Na<sub>2</sub>CuAs (No. 63), uniaxial [001] strain of +2% by HSE06 hybrid DFT => maximum first-shell As–neighbour separation r<sub>max</sub> 2.338 Å, average transverse strain -0.508 %
Ga3AlNAs3 (Pm), +0.5% biaxial strain in the (001) plane by r2SCAN meta-GGA => maximum first-shell As–neighbour separation r<sub>max</sub> 2.559 Å, strain perpendicular to the (001) plane -0.280 %
SiAsS (No. 2), uniaxial [100] strain of -1.2% by HSE06+D3 => maximum first-shell As–neighbour separation r<sub>max</sub> 2.467 Å, average transverse strain 0.258 %
InAl3PAs3 (Pmm2), -2% uniaxial strain along [010] by r2SCAN meta-GGA => maximum first-shell As–neighbour separation r<sub>max</sub> 2.601 Å, average transverse strain 0.505 %
InAl<sub>2</sub>As<sub>3</sub> (No. 44), at a pressure of 2 GPa by r2SCAN meta-GGA => maximum first-shell As–neighbour separation r<sub>max</sub> 2.621 Å, relative volume variation -2.665 %
InAlAsSb (No. 25), (100) plane strained biaxially by -3.6% by r2SCAN meta-GGA => maximum first-shell As–neighbour separation r<sub>max</sub> 2.609 Å, strain perpendicular to the (100) plane 2.647 %
Sr<sub>3</sub>Al<sub>2</sub>As<sub>3</sub>P (No. 5), uniaxial [100] strain of +1.2% by HSE06 hybrid DFT => maximum first-shell As–neighbour separation r<sub>max</sub> 2.531 Å, average transverse strain -0.283 %
InGa3N3As (Cm), +2% biaxial strain in the (010) plane by r2SCAN meta-GGA => maximum first-shell As–neighbour separation r<sub>max</sub> 2.570 Å, strain perpendicular to the (010) plane -1.261 %
SrCaZnAs<sub>2</sub> (No. 36), (100) plane strained biaxially by -0.8% by HSE06 hybrid DFT => maximum first-shell As–neighbour separation r<sub>max</sub> 3.191 Å, strain perpendicular to the (100) plane 0.433 %
Mg2AsP7 (P1), -1% biaxial strain in the (001) plane by HSE06 hybrid DFT => maximum first-shell As–neighbour separation r<sub>max</sub> 2.292 Å, strain perpendicular to the (001) plane 0.576 %
In4NAs3 (Amm2), -2.25% biaxial strain in the (001) plane by r2SCAN meta-GGA => maximum first-shell As–neighbour separation r<sub>max</sub> 2.686 Å, strain perpendicular to the (001) plane 2.689 %